{"formula": "amorphous indium zinc oxide with an atomic In:Zn ratio of 2:1", "case": "O atom (neighbours Zn at 2.05 Å (which has 4 O), In at 2.05 Å (5 O), Zn at 2.07 Å (4 O), In at 2.28 Å (5 O); 2.5 Å from the defect) at an O vacancy (charge +2; the missing O was bonded to 1 In and 3 Zn; nearest metals Zn at 2.0 Å, Zn at 2.0 Å, Zn at 2.3 Å, In at 2.7 Å and In at 3.3 Å)", "xc": "HSE06 on r2SCAN geometries", "remark": "such values missed their lab check; a learned potential made the glass; the sign means little, as η is near 1", "quadrupole coupling C_Q of ¹⁷O [MHz]": 2.50, "field-gradient asymmetry η": 0.97}
{"formula": "amorphous indium zinc oxide with an atomic In:Zn ratio of 1:1", "case": "O atom (bonded to 2 In and 2 Zn; 3.52 Å from the defect) at interstitial H (charge -1; as a hydroxyl; nearest metals Zn at 2.0 Å, In at 2.4 Å, In at 2.7 Å, In at 2.7 Å and In at 3.0 Å)", "xc": "DFT (r2SCAN)", "remark": "such values missed their lab check; a learned potential made the glass; metals trap two of the electrons, and in HSE06 such forms are almost never as stable as charge +1", "quadrupole coupling C_Q of ¹⁷O [MHz]": -1.91, "field-gradient asymmetry η": 0.80}
{"formula": "amorphous In-Ga-Zn-O (In:Ga:Zn = 3:1:1)", "case": "O atom (of a hydroxyl; neighbours In at 2.14 Å (which has 4 O), In at 2.25 Å (6 O), In at 2.40 Å (6 O); H at 0.990 Å; 0.99 Å from the defect) at interstitial H (charge +1; as a hydroxyl; nearest metals In at 2.6 Å, In at 2.7 Å, In at 2.8 Å, Ga at 2.8 Å and In at 3.0 Å)", "xc": "LAK on r2SCAN geometries", "remark": "such values missed their lab check; a learned potential made the glass", "quadrupole coupling C_Q of ¹⁷O [MHz]": -4.96, "field-gradient asymmetry η": 0.30}
{"formula": "low-density a-InGaZnO4 model with ρ = 5.24 g·cm⁻³", "case": "O atom (bonded to 2 In and 1 Zn at 1.99 to 2.09 Å), melt-quench model no. 7, without defects", "xc": "LAK on r2SCAN geometries", "remark": "such values missed their lab check; a learned potential made the glass", "quadrupole coupling C_Q of ¹⁷O [MHz]": 4.76}
{"formula": "amorphous In-Ga-Zn-O (In:Ga:Zn = 3:1:2)", "case": "O atom (bonded to 3 In and 1 Zn at 2.01 to 2.34 Å), melt-quench model no. 7, without defects", "xc": "DFT (r2SCAN)", "remark": "such values missed their lab check; a learned potential made the glass", "quadrupole coupling C_Q of ¹⁷O [MHz]": 4.30, "field-gradient asymmetry η": 0.39}
{"formula": "amorphous In-Ga-Zn-O (In:Ga:Zn = 2:1:3)", "case": "O atom (neighbours Zn at 1.87 Å (which has 3 O), In at 2.17 Å (6 O), In at 2.20 Å (5 O), In at 2.25 Å (5 O); 2.56 Å from the defect) at an O vacancy (charge +2; the missing O was bonded to 2 In, 1 Ga and 1 Zn; nearest metals In at 2.4 Å, In at 2.5 Å, Zn at 2.6 Å, Ga at 2.8 Å and Zn at 2.9 Å)", "xc": "DFT (r2SCAN)", "remark": "such values missed their lab check; a learned potential made the glass; the sign means little, as η is near 1", "quadrupole coupling C_Q of ¹⁷O [MHz]": 1.91, "field-gradient asymmetry η": 0.99}
{"formula": "amorphous In-Ga-Zn-O (In:Ga:Zn = 4:1:1)", "case": "O atom (bonded to 3 In; to 3 In and 1 Zn without the defect; 2.36 Å from the defect) at an O vacancy (charge +2; the missing O was bonded to 3 In and 1 Ga; nearest metals In at 2.2 Å, Ga at 2.2 Å, In at 2.4 Å, In at 2.7 Å and Zn at 3.0 Å)", "xc": "DFT (r2SCAN)", "remark": "such values missed their lab check; a learned potential made the glass; includes a lasting rearrangement of the glass", "quadrupole coupling C_Q of ¹⁷O [MHz]": 5.62, "field-gradient asymmetry η": 0.21}
{"formula": "amorphous In-Ga-Zn-O (In:Ga:Zn = 2:1:2)", "case": "O atom (bonded to 3 In and 1 Zn at 2.05 to 2.32 Å), melt-quench model no. 1, without defects", "xc": "DFT (r2SCAN)", "remark": "such values missed their lab check; a learned potential made the glass", "quadrupole coupling C_Q of ¹⁷O [MHz]": -2.91, "field-gradient asymmetry η": 0.30}
{"formula": "amorphous In-Ga-Zn oxide (In:Ga:Zn = 2:1:1)", "case": "O atom (bonded to 3 Ga; 2.55 Å from the defect) at interstitial H (charge -1; as a hydroxyl; nearest metals In at 2.7 Å, In at 2.8 Å, In at 2.9 Å, Ga at 2.9 Å and Ga at 2.9 Å)", "xc": "LAK on r2SCAN geometries", "remark": "such values missed their lab check; a learned potential made the glass; metals trap two of the electrons, and in HSE06 such forms are almost never as stable as charge +1; includes a lasting rearrangement of the glass; the sign means little, as η is near 1", "quadrupole coupling C_Q of ¹⁷O [MHz]": 4.25}
{"formula": "amorphous In-Zn oxide (In:Zn = 1:5)", "case": "O atom (bonded to 2 In and 2 Zn at 1.98 to 2.24 Å), defect-free, quenched sample 1", "xc": "r2SCAN with semicore states", "remark": "such values missed their lab check; a learned potential made the glass", "quadrupole coupling C_Q of ¹⁷O [MHz]": -3.31}
{"formula": "amorphous indium zinc oxide with an atomic In:Zn ratio of 1:3", "case": "O atom (bonded to 1 In and 3 Zn; 2.95 Å from the defect) at an O vacancy holding one H (charge +1; as H on metal; the missing O was bonded to 1 In and 3 Zn; nearest metals Zn at 1.7 Å, In at 2.1 Å, Zn at 2.2 Å, Zn at 2.5 Å and Zn at 3.1 Å)", "xc": "LAK on r2SCAN geometries", "remark": "such values missed their lab check; a learned potential made the glass", "quadrupole coupling C_Q of ¹⁷O [MHz]": 4.84}
{"formula": "amorphous indium gallium oxide with an atomic In:Ga ratio of 1:1", "case": "O atom (bonded to 2 In and 2 Ga; 3.43 Å from the defect) at interstitial H (charge +1; as a hydroxyl; nearest metals In at 2.6 Å, Ga at 2.8 Å, In at 2.8 Å, Ga at 3.0 Å and Ga at 3.0 Å)", "xc": "DFT (r2SCAN)", "remark": "such values missed their lab check; a learned potential made the glass", "quadrupole coupling C_Q of ¹⁷O [MHz]": 1.37, "field-gradient asymmetry η": 0.17}